Se (P3121), +1% uniaxial strain along [11-20]; PET-OMAD-S+D3(BJ) (machine-learned potential); strain energy -0.163 meV/atom; uniaxial stress σ (positive in tension) 0.115 GPa
zinc blende AlP (No. 216); GFN1-xTB (tight binding); volume per atom 21.5 Å³ per atom
CsCl-type MgAu, at 4 GPa; PBE; mean density of states in a window of roughly ±0.2 eV centred on EF 0.270 states/eV per atom; average vF 13.06 10⁵ m/s
HAlO2, 2D sheet; r2SCAN+D4; electron affinity (EA) 0.97 eV